Simulation summary

r2SCAN run on ZnCdPbO3 [P4mm] (remark: doubtful: it includes the strain energy of another functional's geometry) finished: formation energy per atom = -1.10 eV per atom